Simulation summary

Calculations on GaZrF5 (C2/c) with r²SCAN yield a formation energy of -3.28 eV atom⁻¹.

Calculations on Na5Cr3F14 (P2_1/c) with r2SCAN+U yield a formation energy of -3.07 eV atom⁻¹.

Calculations on RbTl2TaCl8 (P2/m) with r2SCAN+rVV10 yield a formation energy of -1.59 eV atom⁻¹.

With r²SCAN, we obtain for Hf4ZrPd (P4/mmm) a formation energy of -0.21 eV atom⁻¹.

Calculations on ZrMn3Pt12 (P4/mmm) with r²SCAN yield a formation energy of -0.67 eV atom⁻¹.

With r²SCAN, we obtain for La3Pd5Ge (Imma) a formation energy of -0.89 eV atom⁻¹.

With r2SCAN+rVV10, we obtain for K2LiScCl6 (P2_1/c) a formation energy of -2.40 eV atom⁻¹.

Calculations on KPaVO4 (Imma) with r2SCAN+U yield a formation energy of -2.92 eV atom⁻¹.

Calculations on CaAg4In8 (I4/mmm) with r²SCAN yield a formation energy of -0.14 eV atom⁻¹.

With r²SCAN, we obtain for Ce2UN3 (Immm) a formation energy of -1.65 eV atom⁻¹.

Calculations on PbMn4S8 (R-3m) with r²SCAN yield a formation energy of -0.78 eV atom⁻¹.

Calculations on K4VF6 (R-3c) with r2SCAN+U yield a formation energy of -3.00 eV atom⁻¹.

Calculations on C4H12Cl9NW3 (P-3m1) with r2SCAN+rVV10 yield a formation energy of -0.57 eV atom⁻¹.

Calculations on BaSrPH (Amm2) with r2SCAN+rVV10 yield a formation energy of -1.00 eV atom⁻¹.

With r2SCAN+U, we obtain for ZnVSiO5 (P-1) a formation energy of -2.49 eV atom⁻¹.

Calculations on ThCoGa (P-62m) with r²SCAN yield a formation energy of -0.44 eV atom⁻¹.

With r²SCAN, we obtain for Zr3ZnC (Cmmm) a formation energy of -0.51 eV atom⁻¹.

Calculations on Sr3Mn2MoO9 (P-3m1) with r2SCAN+U yield a formation energy of -2.63 eV atom⁻¹.

Calculations on Cu3Se2F2 (P2_1/c) with r²SCAN yield a formation energy of -0.79 eV atom⁻¹.

With r²SCAN, we obtain for Cu4CoGe2S7 (C2) a formation energy of -0.44 eV atom⁻¹.

Calculations on Ta3VCr8 (P3m1) with r²SCAN yield a formation energy of 0.12 eV atom⁻¹.

With r²SCAN, we obtain for Ca3La2Au4 (P21/c) a formation energy of -0.80 eV atom⁻¹.

Calculations on RbAgBrCl2 (P4/mmm) with r2SCAN+rVV10 yield a formation energy of -1.25 eV atom⁻¹.

With r2SCAN+rVV10, we obtain for C9H10Cl2N2 (P-1) a formation energy of -0.20 eV atom⁻¹.